Calculated properties

Formula & Space group & Case & Functional & Remark & Result \\
\hline
tetragonal (P42/nmc) HfO2 with Ce on 12.5% of the cation sites, with the dopants filling adjacent cation planes in turn, normal to the polar phase's b axis & - & stress-free, Hf28Ce4O64 cell & r²SCAN & not checked against measurements; the tetragonal cell is distorted, and is tetragonal only on average; the atoms moved further after the cell was relaxed, which leaves some stress & orientationally averaged ε$_{∞}$ 5.01 \\
AbA BaB configuration of single-layer WSSe atop single-layer MoSe$_{2}$ with the S face of the S-W-Se sandwich in contact & - & site order bottom to top, uppercase = anion, coherently strained layers & rev-vdW-DF2 & not checked against measurements; sensitive to the choice of valence shells & interlayer distance between facing atomic planes 3.109 Å \\
periclase (MgO) & - & Pt$_{i}$ center & r2SCAN with HSE06 band edges & a lower state may be missing & zero-phonon line (ZPL) for electron capture at q = +1 3.75 eV; Franck–Condon relaxation energy on electron trapping by the +1 charge state 1.40 eV; average vibrational quantum for electron capture by a centre of charge +1 64 meV; Huang–Rhys factor (lower bound) for electron capture in the +1 charge state 21.8; classical CC-diagram barrier to nonradiative electron trapping by a defect of charge +1 0.99 eV; photoluminescence linewidth at room temperature for recombination of a conduction-band electron with the defect in charge state +1 0.77 eV \\
TiN(111) + 1 ML O (next-layer N sites) + 1/3 ML H (on O) & - & tricarbonyl(trimethylenemethane)ruthenium adsorbed on a full inhibitor layer of trimethoxy(propyl)silane (bound by Si(nPr)(OMe)3 + H* → SiC5H13O2* + CH4O; 1.8 per nm²), surface cell area 1.62 nm², p = 10 Pa & transition-state theory on r2SCAN+rVV10 & not checked against measurements; with estimated vibrations & log10 of the equilibrium fractional coverage by the intact molecule at 250 °C, ignoring reactions -8.3 \\
fluorinated bixbyite In$_{2}$O$_{3}$(111) slab with 3.4 bridge-site F atoms per nm² of surface & - & surface In atom (bonded to 5 O; 1.2 Å below the surface's top heavy atom; one of 3 alike) & HSE06 ΔSCF on r2SCAN+rVV10 geometries & its lab check passed, but had no case like this & indium 3d5/2 core-electron binding energy shift (ΔCEBE) from the same level in the substrate 0.17 eV \\
gas-phase protolysis MoCp(CO)2(NO) + HI → MoI(CO)2(NO) + CpH & - & - & CCSD(T)//ωB97X-D3(BJ) & the same calculation in ωB97M-V missed its lab check on transition metals' reaction enthalpies & heat of reaction ΔH at 298 K 101.9 kJ mol⁻¹ \\
fcc Cu Σ11 (113)[1-10] symmetric tilt GB with H at the boundary & - & interstitial segregant, 4.72 atoms/nm² of boundary & LAK + Landauer transport & the same calculation in r2SCAN missed its lab check on pure metals' clean boundaries & impurity-induced excess boundary resistance (resistance × area) 0.107 fΩ m²; resistance-area product 0.174 fΩ m²; electron reflection coefficient R (mean) 16.5 %; Landauer–Büttiker conductance per unit area 0.9455 ×10¹⁵ S/m² \\
amorphous Al$_{2}$O$_{3}$ with 7.2×10¹⁴ OH/cm² & - & reaction C3H9OSi* + H2 → C3H10OSi + H* at a full inhibitor layer of (dimethylamino)trimethylsilane (bound by SiMe3(NMe2) + H* → SiC3H9* + C2H7N; 2.7 per nm²), surface cell area 1.11 nm², p = 10 Pa & transition-state theory on ωB97M-V//r2SCAN+rVV10 & r2SCAN+rVV10 missed its lab check on layers' densities and losses; one patch of a glass that a learned potential made; the slab has a lower form & Arrhenius activation energy referenced to the adsorbed state at 250 °C 2.15 eV; log10 of the rate constant from the adsorbed state in s⁻¹ at 250 °C -10.5; log10 of the reverse rate constant in s⁻¹ at 250 °C 9.2; log10 of the reactive sticking probability at 250 °C -22.7 \\
free-standing (100) slab of tetragonal (P42/nmc) Hf$_{0.5}$Zr$_{0.5}$O$_{2}$ with 12 cation layers & - & pristine surface, alternating planes of hafnium and zirconium, indexed using lattice parameters 3.6, 3.6 and 5.2 Å & r2SCAN+rVV10 & not checked against measurements; it may have no barrier to the lower form; only metastable & mean QTAIM charge of the cations in cation plane 7 from the surface with the higher vacuum level 2.68 e; mean QTAIM charge of the cations in cation plane 8 from the surface with the higher vacuum level 2.67 e; mean QTAIM charge of the cations in cation plane 9 from the surface with the higher vacuum level 2.68 e; mean QTAIM charge of the cations in cation plane 10 from the surface with the higher vacuum level 2.65 e; mean QTAIM charge of the cations in cation plane 11 from the surface with the higher vacuum level 2.64 e; mean QTAIM charge of the cations in cation plane 12 from the surface with the higher vacuum level 2.61 e \\
benzotriazole adsorbed on bare W(110) & - & molecular adsorption, coverage 0.88 nm⁻² & r2SCAN+rVV10 & - & q$_{ads}$ (Bader, net) -1.95 e; Φ(with adsorbate) − Φ(without adsorbate) -1.06 eV \\
amorphous indium gallium zinc oxide (In:Ga:Zn = 1:3:2 in atomic ratio) with interstitial hydrogen & - & structure 6, 168 atoms per cell, E$_{F}$ = E$_{C}$, μ = ½E(H$_{2}$) & HISS & a learned potential made the glass; not checked against measurements & formation energy of the most favorable site in the +1 charge state -0.13 eV; defect formation energy at the lowest-energy site (q = -1, only the hydride counted for q = -1) 0.21 eV; most-stable-site formation energy (charge -1, OH plus two adjacent trapped electrons) -0.19 eV \\
otherwise chlorine-covered germanium (001)-(2×1) surface & - & reaction Si3H8(g) → Si2H5* + SiH3* (dissociative adsorption) at the two atoms of one dimer (bare Ge and bare Ge), surface cell area 2.56 nm² & r2SCAN+rVV10 & not checked against measurements; one fragment hasn't reached its own site; other bonds change too & E(product) − E(separated reactants) -0.72 eV \\
monoclinic HfO$_{2}$ & P2$_{1}$/c & Ag$_{i}$ center, charge +3, atom: Hf with 7 O at 2.02 to 2.25 Å and 1 Ag at 2.63 Å, 2.6 Å from the defect & r2SCAN ΔSCF & such values missed their lab check, which had only other elements; the frozen core may make Hf's shifts 10 to 20% too large & Hf 4f core-level shift relative to the perfect crystal 0.74 eV; Hf 4f BE shift due to initial-state effects, relative to the perfect lattice 0.80 eV; core-hole screening component of the hafnium 4f XPS chemical shift vs. the defect-free crystal -0.06 eV \\
Zn adatom on free-standing 1H-MoSe$_{2}$ monolayer with a MoSe_6 vacancy, one Mo removed with all six nearest Se & - & - & HSE06+rVV10 on r2SCAN+rVV10 geometries & the same calculation in r2SCAN+rVV10 missed its lab check; the empty opening is metastable & E$_{ads}$ at the most favorable site, referenced to the isolated atom, positive for binding 3.12 eV; energy of the most strongly bound site measured from the adatom state on the pristine sheet -2.89 eV \\
Pt$_{5}$AgP & P4/mmm & r2SCAN-optimized geometry & HSE06 + Boltzmann transport with a constant mean free path & the same calculation in r2SCAN missed its lab check; the lattice has imaginary phonons at 295 K in one or more functionals; the mean Hall coefficient's sign depends on the scattering that is assumed & 295 K ordinary Hall coeff. (low field, B along a, − for electrons, + for holes) 0.977 ×10⁻¹⁰ m³/C; ordinary part of the weak-field Hall coefficient at 295 K for H//c (R$_{H}$ < 0 if electron-like) 0.460 ×10⁻¹⁰ m³/C; low-field ordinary Hall constant at 295 K, averaged over field directions (positive if hole-like) 0.804 ×10⁻¹⁰ m³/C \\
NF$_{3}$ on an otherwise clean Ir(111) surface & - & molecular adsorption, coverage 0.98 nm⁻² & r2SCAN+rVV10 & this method missed its lab check; at best metastable, as a reacted form is lower in r2SCAN+rVV10 & binding energy to the surface (negative if bound) -0.49 eV \\
HI on OH/H-terminated Si(100)-(2×1), one of each per dimer, with the OH groups all on one side of the dimer row & - & molecular adsorption, coverage 0.85 nm⁻² & r2SCAN+rVV10 & not checked against measurements; at best metastable, as a reacted form is lower in r2SCAN+rVV10 & binding energy to the surface (negative if bound) -0.31 eV \\
underdense amorphous InGaZnO$_{4}$ of density 5.24 g/cm³ & - & O atom (bonded to 1 Ga and 2 Zn at 1.78 to 2.02 Å), quenched structure 8, no defects & r2SCAN with semicore states & such values missed their lab check; a learned potential made the glass & ¹⁷O quadrupolar coupling constant C_Q 3.87 MHz \\
Sr-substituted polar orthorhombic Hf$_{0.5}$Zr$_{0.5}$O$_{2}$ with Sr on 3.12% of cation sites and 1.56% of the O sites vacant to compensate it & - & (001) film, +2% biaxial strain, Zr$_{16}$Hf$_{15}$SrO$_{63}$ SQS cell, single domain, axis 1 = long axis, axis 3 ∥ P (fluorite reference) & r²SCAN & not checked against measurements & piezoelectric modulus e$_{33}$ -2.11 C/m2; piezoelectric modulus e$_{31}$ -3.52 C/m2; piezoelectric modulus e$_{32}$ -2.22 C/m2; piezoelectric modulus e$_{15}$ -0.69 C/m2; piezoelectric modulus e$_{24}$ 0.34 C/m2 \\
wurtzite ZnO & - & V$_{Zn}$ center, total magnetization (μB): 2 for q = 0, 1 for q = -1 & HSE & - & trap level E$_{t}$ − E$_{v}$ (1-/0) 0.75 eV; trap depth E$_{c}$ − E$_{t}$ (1-/0) 1.79 eV \\
La-doped layered hexagonal GaN (16.7% of cation sites, layers held flat) & - & relaxed lattice parameters and positions (zero stress), one Ga$_{40}$La$_{8}$N$_{48}$ SQS, no configurational averaging & HSE06 on r2SCAN+rVV10 geometries & not checked against measurements & energy above the wurtzite phase 399.6 meV per formula unit \\
tetragonal (P42/nmc) Hf$_{0.5}$Zr$_{0.5}$O$_{2}$ co-doped with Gd on 12.5% and Ge on 6.25% of the cation sites, with compensating vacancies on 3.12% of the O sites & - & relaxed lattice parameters and positions (zero stress), one Hf$_{13}$Zr$_{13}$Gd$_{4}$Ge$_{2}$O$_{62}$ SQS, no configurational averaging & LDA & the same calculation in r2SCAN+rVV10 missed its lab check & mean static dielectric constant at fixed strain 32.1; minimum principal value of the static relative permittivity tensor at fixed strain 28.6; intermediate principal static dielectric constant (strain-clamped) 31.9; highest principal static relative permittivity at constant strain 35.8 \\
YAG (Y3Al5O12) & Ia-3d & La on Y's site & DD-RSH-CAM & this charge state isn't settled & distance between La and its nearest neighbor O in the -1 charge state 2.41 Å; Δr(La) from the lattice site, q = -1 0.08 Å; distance between La and its nearest neighbor O in the -2 charge state 2.45 Å; Δr(La) from the lattice site, q = -2 0.00 Å \\
(123) twin boundary in C54 TiSi$_{2}$ & - & a shortest, c longest & RPBE & not checked against measurements; a lower structure may exist & grain boundary energy per unit area 1.424 J m⁻² \\